Simulation summary

Compound	Symmetry	Case	Method	Remark	Result
Nb3Co2Al3	P-62m	-	DFT-PBEsol	-	density of states within about 0.2 eV of the Fermi level 0.715 states/eV per atom; spin polarisation near the Fermi level 0.81 %; shear modulus (Hill average) 77.21 GPa; Young's modulus (Hill average) 201.0 GPa; elastic constant C11 269.1 GPa; elastic constant C12 109.5 GPa
CdAlLa2	P4/mmm	same cell size and shape as La2InCd	DFT (r2SCAN)	without LO-TO splitting	highest zone-center phonon 186 cm-1
Nb3As	Pm-3n	-	DFT-PBEsol	-	lowest optical phonon at the zone centre (negative if imaginary) 141.7 cm⁻¹; electron-phonon coupling constant λ 0.373; electrons' mean free path at 300 K 5.402 nm
AuBaO2	C2/m	-	DFT (r2SCAN)	-	volume 18.1 Å³/atom
Al4BAs3P2	R3m	-	DFT-PBEsol	-	volume 20.1 Å³/atom
chalcopyrite zinc tin diphosphide	I-42d	+0.8% strain applied along the [001] axis	hybrid DFT (HSE06)	without LO-TO splitting	highest zone-center phonon 359 cm-1
CdZn5MgTe7	Cm	-	DFT-PBEsol	-	calculated band gap 1.21 eV
BaNaP	P-62m	-	PET-OMAD-S (machine-learned potential)	without LO-TO splitting	highest zone-center phonon 200 cm-1
NbRhSi	F-43m	-	hybrid DFT (HSE06)	-	calculated smallest direct gap 1.506 eV
Zn5HgCdTe7	R3m	-	MACE-MPA-0+D3(BJ) (machine-learned potential)	-	formation energy -0.32 eV/atom
Zr3MoRu2Si3	Amm2	-	PET-OMat-S (machine-learned potential)	-	bulk modulus 179 GPa
ScCoAl5	P4/mmm	-	DFT-PBEsol	-	volume 15.8 Å³/atom
YNiCuZn	R3m	-	PET-OMat-S (machine-learned potential)	-	volume 17.1 Å³/atom
HfSSe	P3m1	-	rVV10	without LO-TO splitting	highest zone-center phonon 359 cm-1
IrAsTe	Pca21	-	hybrid DFT (HSE06)	-	calculated smallest direct gap 1.903 eV
Mg2Be2STe3	P-4m2	-	DFT (LDA)	without LO-TO splitting	highest zone-center phonon 490 cm-1